Calculated properties

P21/c monoclinic phase of ZrO₂ with Si dopants on 6.25% of cation sites and Sn co-dopants on 6.25%, cell and ions relaxed to zero stress, single Zr₂₈Si₂Sn₂O₆₄ SQS cell by HSE06 on r²SCAN+rVV10 geometries (remark: not checked against measurements; the monoclinic phase is strongly distorted; a more distorted form of the stress-free monoclinic phase is lower) => calculated bandgap energy (counting any defect levels) 5.27 eV